Within r2SCAN+U, Ti₂CaO₄ (Cmcm) is found to have a magnetic moment of 0.00 μ_B/atom. K2B3N4H (P21/c) was studied in r²SCAN, where its magnetic moment equals 0.00 μ_B/atom.